Task: estimate the PBEsol (partly with r2SCAN force constants) + T-matrix result for a tantalum interstitial in 4H-SiC (4H host, defect charge +3) (remark: not checked against measurements; the defect's scattering is probably a little low; a charged defect's resonance can depend on the cell's size; from a small supercell, whose images affect the defect strongly).
Answer: lowest-lying phonon scattering resonance frequency, phase-shift derived, sharp or broad 3.4 THz

Q: What does ωB97M-V//ωB97X-D3(BJ) give for the gas-phase dissociation Ti(NMe2)3(O2CH)⁺ → Ti(NMe2)3⁺ + O2CH (remark: not checked against measurements)?
A: The 0 K dissociation energy is 3.78 eV.

Task: estimate the LDA result for rutile TiO2 with 2 Al for Ti and 1 O vacancy in 8 formula units (lowest arrangement found, (101) film clamped to the lattice of MoO2, space group P1, the ideal rutile cell's axes) (remark: not checked against measurements; the film keeps a shear from its dopants' order).
Answer: cell parameter a 4.572 angstrom, b lattice parameter 4.815 angstrom and c lattice parameter 2.886 angstrom

Task: estimate the HSE06 on r2SCAN geometries result for an O atom (bonded to 1 Ga and 2 Zn; 3.17 Å from the defect) at an O vacancy holding two H (charge +2; as one H on metal and a hydroxyl; the missing O was bonded to 1 Ga and 3 Zn; nearest metals Ga at 1.7 Å, Zn at 2.3 Å, Zn at 2.8 Å, Zn at 3.0 Å and Zn at 3.4 Å) in amorphous ternary oxide containing gallium and zinc in a mole ratio of 1 to 2 (remark: such values missed their lab check; a learned potential made the glass).
Answer: ¹⁷O C_Q 4.56 MHz

Q: What does ωB97M-V//r2SCAN+rVV10 give for the ligand transfer F* + CH3COOH → CH3COO* + HF, which hands CH3COO to a top Li atom (originally bonded to 5 F) on LiF(100) (A = 1.18 nm² per surface cell) (remark: not checked against measurements; the ligand ends on another atom)?
A: The ΔE_rxn (separated reactants → separated products) is 0.55 eV.

Task: estimate the r2SCAN on HSE06 geometries result for a defect pair of a nitrogen antisite on the oxygen site and an oxygen antisite on the nitrogen site in orthorhombic Si2N2O in Cmc21 (charge +1, spin 1/2, about C1 symmetry, nucleus: Si with 4 N at 1.70 to 1.72 Å, 1.7 Å from the atom with the most spin).
Answer: site spin magnetisation (Voronoi-cell integration) -0.005 electrons

Task: estimate the LC-ωPBE result for the •Si≡N3 defect near the Si3N4/GaN(1-100) interface (4.5 Å into the amorphous Si3N4 from interface 1, total charge 0, reaction: Si• + H2 → Si-H + H) (remark: one path at one site in one model; the released atom ends up bonded, not free; not checked against measurements).
Answer: IS energy referenced to the separated reactants, neutral dangling bond and gas-phase H2 0.53 eV and energy of the transition state with respect to the neutral dangling bond plus free H2 1.06 eV

Q: What does CCSD(T)//ωB97X-D3(BJ) give for the gas-phase dissociative electron attachment e⁻ + TeMe(NiPr2) → Te(NiPr2) + CH3⁻ (remark: not checked against measurements)?
A: The 0 K thermochemical threshold energy is 1.97 eV.